rock salt ZnO with Li on 16.7% of the cation sites and Ga on 16.7% of the cation sites, stress-free, one quasi-random Zn32Li8Ga8O48 cell; DFT-PBEsol (remark: the same calculation in r2SCAN+rVV10 missed its lab check); ΔE vs. wurtzite (B4): 100.1 meV per formula unit
baddeleyite (zirconia), rhodium on the zirconium site, charge +2, spin 3/2, about C1 symmetry, nucleus: Rh with 6 O at 1.83 to 2.13 Å, part of the defect and with the most spin; PBEsol on HSE06 geometries (remark: transition-metal guests' couplings missed their lab check; a lower, rearranged state exists; the orbital term is left out, and may be large); A_iso(¹⁰³Rh): 17.3 MHz; anisotropic ¹⁰³Rh hyperfine constant b (A∥ = a + 2b): -3.81 MHz
cubic ScN (scandium nitride) (Fm-3m), (211) cleavage, scandium and nitrogen in the top layer of each fracture surface, split between planes spaced 0.92 Å apart; PBEsol on rescaled r2SCAN geometries (remark: not checked against measurements; may depend on the slab's thickness); Griffith work of fracture after relaxation in a 1×1 in-plane cell (both fracture surfaces together): 7.05 J m-2
the reaction AlH2(Me-amd)* → AlH(Me-amd)* + H* on Al/Cu-terminated η2-CuAl(001) (axes b < c < a), Me-amd: N,N'-dimethylacetamidinate; rev-vdW-DF2 (remark: this method puts whole depositions too far uphill); ΔE_r (each adsorbed species calculated separately): -0.20 eV
HfF₄(100), ligand transfer F* + Sn(CH3)4 → CH3* + SnF(CH3)3, which hands CH3 to a top Hf atom (originally bonded to 6 F), 1.52 nm^2 surface supercell; rev-vdW-DF2//r2SCAN+rVV10 (remark: r2SCAN+rVV10 missed its lab check on barriers); ΔE‡ relative to the adsorbed state: 0.53 eV; TS energy relative to separated reactants: 0.20 eV; reverse reaction barrier with the products still adsorbed: 0.52 eV
monoclinic hafnium oxide (P2₁/c), tin on the hafnium site neighboring carbon on the oxygen site, ground-state structure at each charge state q; DFT-r2SCAN (remark: not checked against measurements); relaxation volume of the defect with charge -2, electron chemical potential at the VBM: 12.3 Å³; relaxation volume at charge -2, Fermi level at the bottom of the conduction band: 10.6 Å³; linear strain dependence of the formation energy under in-plane biaxial tension on (001), defect charge -2, Fermi level pinned at the valence band edge: -138 meV/%; formation energy strain slope, uniaxial tension ∥ [100], q = -2, E_F − E_VBM = 0: -155 meV/%
otherwise clean (10-10)-oriented AlN surface, reaction GaCl3(g) + NH2* → NH(GaCl2)* + HCl(g) (exchange with a surface group; the two bonds swap partners) at a surface Al atom, neighbouring N capped by H, 1.23 nm² simulation cell; rev-vdW-DF2//r2SCAN+rVV10 (remark: not checked against measurements; the reference surface relaxed to a lower form; the surface rearranged as it relaxed); pre-reaction adsorption energy, negative when bound: -3.46 eV; reaction energy ΔE, separated reactants → separated products: -1.06 eV
elementary step Ru(CH₂C(CH)CH₂)(CO)₃* → Ru(CO)₃* + CH₂C(CH)CH₂* over Al–Ru-terminated RuAl(110); RPBE//rev-vdW-DF2 (remark: this method puts whole depositions too far uphill; a ligand is bound by another atom than usual); ΔE_r (each adsorbed species calculated separately): 0.21 eV
tetragonal Ti₂N (dititanium nitride) (P4₂/mnm), vacancy-mediated potassium diffusion, substitutional on the Ti site, paired with a Ti vacancy, chemical potentials limited by the elemental phases or spontaneous vacancy formation, competing compounds neglected; DFT-r2SCAN (remark: this method missed its lab check; diffusion in real samples may be far faster); Q with thermal equilibrium vacancies (Ti-rich limit): 5.47 eV; Q with thermal equilibrium vacancies (N-rich limit): 3.27 eV
β-Si₃N₄(0001) with mixed NH₂ (6.0 per nm²) and NH (6.0 per nm²) termination, reaction N-Zr(NMe2)3* + NH3 → N-Zr(NH2)(NMe2)2* + HNMe2 (co-reactant's ligand exchange; following N-H* + Zr(NMe2)4 → N-Zr(NMe2)3* + HNMe2; the grafted Zr is bonded to one NH and one NH2 of the surface), periodic surface cell, 1.50 nm²; transition-state theory on HSE06-D3(BJ)//r2SCAN+rVV10 (remark: r2SCAN+rVV10 missed its lab check on barriers); common logarithm of the barrier-crossing frequency per free site, in s⁻¹, from the gas at 1 Torr and 100 °C: -2.7; common logarithm of the barrier-crossing frequency per free site, in s⁻¹, from the gas at 1 Torr and 200 °C: -1.9; common logarithm of the barrier-crossing frequency per free site, in s⁻¹, from the gas at 1 Torr and 300 °C: -1.3; common logarithm of the barrier-crossing frequency per free site, in s⁻¹, from the gas at 1 Torr and 400 °C: -0.9; log10 k (s⁻¹) for barrier crossing from the adsorbed state, 100 °C: -0.4; log10 k (s⁻¹) for barrier crossing from the adsorbed state, 200 °C: 2.2
amorphous gallium zinc oxide with an atomic Ga:Zn ratio of 5:1, O atom (bonded to 3 Ga; 3.02 Å from the defect) at an O vacancy with two H 2.7 and 4.2 Å away (charge +2; as one H on metal and a hydroxyl; the missing O was bonded to 3 Ga; the metals nearest to the vacant site are Ga at 2.0 Å, Ga at 2.1 Å, Ga at 2.4 Å, Ga at 2.8 Å and Ga at 3.4 Å); HSE06 on r2SCAN geometries (remark: such values missed their lab check; a learned potential made the glass); NQCC C_Q for ¹⁷O: 4.60 MHz
amorphous SiO₂ with 4.1 OH/nm², band of the antisymmetric C-H stretch of CH3 bonded to N (the 3rd highest in wavenumber of 3 such; one mode per cell) at the reacting site before the step O-H* + (O)2Hf(NEtMe)2* → (O)3Hf(NEtMe)* + HNEtMe (earlier: Hf(NEtMe)4 binds at O-H and loses NEtMe as HNEtMe, then the grafted group loses NEtMe as HNEtMe to another O-H), supercell cross-section 1.5 nm²; rev-vdW-DF2 (remark: one small patch, and a learned potential made the glass); mean length of the bonds involved in the stretch: 1.109 Å
a-InGaZnO (In:Ga:Zn = 2:1:2), In atom (bonded to 6 O; 3.74 Å from the defect) at interstitial H (charge -1; as a hydroxyl; nearest metals In at 2.6 Å, Zn at 2.6 Å, Zn at 2.6 Å, In at 2.7 Å and In at 2.8 Å); LAK on r2SCAN geometries (remark: such values missed their lab check, which had only other elements; a learned potential made the glass; it may ionize in a larger cell; metals trap two of the electrons, and in HSE06 such forms are almost never as stable as charge +1); ¹¹⁵In NQCC (C_Q): -112 MHz
protonolysis reaction WO(CH₃O)F₃(g) + CH₃OH(g) → WO(CH₃O)₂F₂(g) + HF(g); transition-state theory with Eckart tunneling on PBE0-D3(BJ)//ωB97X-D3(BJ) (remark: the same calculation in ωB97M-V missed its lab check on rates; overstated, as the saddle lies below the reactants); log10(k_∞/cm³ molecule⁻¹ s⁻¹) at 100 °C: -14.6; log10(k_∞/cm³ molecule⁻¹ s⁻¹) at 200 °C: -14.7; log10(k_∞/cm³ molecule⁻¹ s⁻¹) at 300 °C: -14.7; log10(k_∞/cm³ molecule⁻¹ s⁻¹) at 400 °C: -14.7
amorphous gallium zinc oxide with an atomic Ga:Zn ratio of 1:5, O atom (neighbours Ga at 1.81 Å (which has 4 O), Ga at 1.86 Å (3 O), Zn at 1.98 Å (4 O); 3.56 Å from the defect) at an O vacancy holding one H (charge 0; as H on metal; the missing O was bonded to 1 Ga and 3 Zn; nearest metals Zn at 1.6 Å, Ga at 1.9 Å, Zn at 2.3 Å, Zn at 2.3 Å and Ga at 3.2 Å); LAK on r2SCAN geometries (remark: a learned potential made the glass; it may ionize in a larger cell; this form is never the stable one in HSE06); integrated s spin density within the atom's PAW sphere: 0.007 electrons; p-orbital spin population in the atom's PAW sphere: 0.051 electrons
bare W(110), surface W atom (bonded to 10 W, and to C of the adsorbate; 0.1 Å above the adsorbate-free surface's top heavy atom; one of 2 alike) beside the adsorbed product of the step Ni(CO)4 → Ni(CO)3* + CO*, coverage 0.88 per nm²; r2SCAN ΔSCF on r2SCAN+rVV10 geometries (remark: its lab check passed, but had no case like this; the product may have lower forms); W 4f7/2 core-level binding energy relative to E_F (calibrated against one experimental peak): 31.29 eV; W 4f7/2 chemical shift referenced to the substrate's own W 4f7/2 line: -0.10 eV; W 4f7/2 XPS shift due to initial-state effects, measured from the substrate's own peak: -0.06 eV; ΔBE_final(W 4f7/2) vs. substrate peak: -0.04 eV
Mg/W co-doped tetragonal HfO₂ (P42/nmc) with 6.25% Mg and 6.25% W on the cation sites, σ = 0, single SQS configuration, Hf₂₈Mg₂W₂O₆₄; DFT (LDA) (remark: the same calculation in r2SCAN+rVV10 missed its lab check; the tetragonal cell is distorted, and is tetragonal only on average); energy relative to the polar orthorhombic Pca2_1 phase: 42.0 meV per formula unit
amorphous indium zinc oxide with an atomic In:Zn ratio of 1:2, O atom (neighbours Zn at 1.86 Å (which has 4 O), Zn at 1.98 Å (3 O), In at 2.07 Å (5 O); 2.67 Å from the defect) at interstitial H (charge -1; as H on metal; nearest metals Zn at 1.6 Å, In at 2.2 Å, Zn at 2.4 Å, Zn at 3.1 Å and In at 3.3 Å); HSE06 ΔSCF on r2SCAN geometries (remark: not checked against measurements; a learned potential made the glass; usually not the lowest form at this charge; without the cell's charged background, about 0.2 eV higher per unit of positive charge); O 1s core-level binding energy shift relative to the O average in the defect-free film: -0.58 eV
solid C6H12BNO3 (SMILES C1C[N+]23CCO[B-]2(O1)OCC3), molecular crystal, space group Pca21, 4 formula units per primitive cell; r2SCAN+rVV10//rev-vdW-DF2 (remark: the same calculation in rev-vdW-DF2 missed its lab check on differences between like compounds; the molecule's bonding changes as it leaves the crystal); static sublimation energy without vibrational contributions: 130.2 kJ/mol; enthalpy of sublimation at 298 K: 123.2 kJ/mol
a-InGaZnO (In:Ga:Zn = 3:2:1), O atom (neighbours Ga at 1.85 Å (which has 4 O), Zn at 1.86 Å (4 O), In at 2.06 Å (5 O); 2.32 Å from the defect) at an O vacancy (charge +2; the missing O was bonded to 1 In, 2 Ga and 1 Zn; nearest metals In at 2.3 Å, Zn at 2.4 Å, Ga at 2.6 Å, Ga at 2.7 Å and Ga at 3.1 Å); LAK with a full core hole on r2SCAN geometries (remark: such values missed their lab check; a learned potential made the glass); O K-edge absorption onset shift relative to the same atom without the defect: -0.03 eV; O K-edge NEXAFS centroid shift referenced to the same atom without the defect: -0.18 eV
amorphous indium gallium oxide with an atomic In:Ga ratio of 1:1, Ga atom (bonded to 5 O; 3.48 Å from the defect) at an O vacancy with one H 3.0 Å away (charge +1; as H on metal; the missing O was bonded to 2 In and 2 Ga; the metals nearest to the vacant site are In at 2.2 Å, Ga at 2.4 Å, Ga at 2.4 Å, In at 2.8 Å and Ga at 3.4 Å); DFT-r2SCAN (remark: not checked against measurements; a learned potential made the glass; without the cell's charged background, about 0.2 eV higher per unit of positive charge; with the core hole its sign may differ); initial-state Ga 1s core-level binding energy shift relative to the Ga average in the defect-free film: -0.11 eV; defect-induced initial-state shift in the Ga 1s binding energy of the same atom: -0.12 eV
interstitial O atom in the vicinity of the a-Al₂O₃/a-InGaZnO₄ interface, 0.5 Å into the amorphous InGaZnO4 from interface 2, bonded to 1 O + 1 Zn at charge +2, bonded to 1 Al + 2 In + 1 Zn at charge -2, Fermi level at the VBM of amorphous InGaZnO4, against O2 molecules; DFT-r2SCAN (remark: one site in one model; not checked against measurements); defect formation energy in charge state +1: 0.18 eV; defect formation energy in charge state 0: 0.86 eV
alpha-alumina, germanium on the aluminum site neighboring calcium on the aluminum site, q = -1, S = 1/2, approximately C3 symmetry; r2SCAN on HSE06 geometries (remark: this charge is never the stable one); N↑ − N↓ summed over all Al atoms: 0.02 electrons; N↑ − N↓ summed over all Ca atoms: 0.00 electrons; N↑ − N↓ summed over all Ge atoms: 0.40 electrons; N↑ − N↓ summed over all O atoms: 0.58 electrons
cubic GaSb (gallium antimonide) (F-43m), Ga-site Be in the core of the 90° Ga-core Shockley partial, Burgers vector 1/6⟨112⟩, line along ⟨110⟩, glide plane (111), core structure: glide set, with the double-period reconstruction, one defect per 17.3 Å of line; DFT-r2SCAN (remark: this method missed its lab check in Si; includes the potential of a charged line, which depends on the cell); defect–dislocation binding energy at E_F = E_V + 0.07 eV, positive for attraction: -0.06 eV; defect–dislocation binding energy at E_F = E_V + 0.37 eV, positive for attraction: -0.18 eV